Si(110) surface with all other surface sites capped by H, reaction GeCl2(g) → GeCl2* (addition to dangling bonds; the Ge atom bridges the two sites) at two bonded surface atoms (bare Ge and bare Ge), 1.25 nm² cell; transition-state theory on rev-vdW-DF2//r²SCAN+rVV10 (remark: r2SCAN+rVV10 missed its lab check on barriers; a barrierless path may exist); log10 of the rate constant of crossing the barrier in s⁻¹ (from the adsorbed state, 800 °C) 11.3; log10 of the rate constant of crossing the barrier in s⁻¹ (from the adsorbed state, 1000 °C) 11.5
bare α-quartz SiO2(0001), closed by siloxane bridges, etch step (*O)4Si + HF(g) + HF(g) → (*O)3SiF + *OH + HF(g) (HF breaking the Si-O back bond, with a second HF as the proton's relay), 1.44 nm² cell; transition-state theory on HSE06-D3(BJ)//r²SCAN+rVV10 (remark: r2SCAN+rVV10 missed its lab check on barriers; a higher saddle may lie on the way; a lower path may exist); log10 of the rate constant of crossing the barrier in s⁻¹ (from the adsorbed state, 25 °C) -41.8; log10 of the rate constant of crossing the barrier in s⁻¹ (from the adsorbed state, 250 °C) -19.5; log10 of the rate constant of crossing the barrier in s⁻¹ (from the adsorbed state, 600 °C) -7.7